DFT results

Q: What does HSE06 on r²SCAN geometries give for an In atom (bonded to 5 O at 2.07 to 2.20 Å) in low-density amorphous structure of InGaZnO4 at 5.53 grams per cubic centimetre (defect-free, quenched sample 8) (remark: such values missed their lab check, which had only other elements; a learned potential made the glass)?
A: The quadrupole coupling C_Q of ¹¹⁵In is 51 MHz.

Task: estimate the ωB97M-V//r²SCAN+rVV10 result for bis(tert-butylimido)bis(dimethylamido)molybdenum adsorbed on a full inhibitor layer of acetic acid (bound by AcOH + OH* → C2H3O2* + H2O; 3.4 per nm²) on amorphous SiO2 film surface with an areal OH density of 4.1/nm² (1.45 nm² cell) (remark: not checked against measurements; one patch of a glass that a learned potential made; the slab has a lower form).
Answer: molecular adsorption energy (negative if bound) -0.97 eV